Calculated properties

Compound, Space group, Theory, Mean atomic volume [A^3/atom]
ordered Hg0.5Zn0.5S, #156, Stillinger-Weber (force field), 22.3
HfTiGe2Si2, #5, GGA-PBEsol, 15.7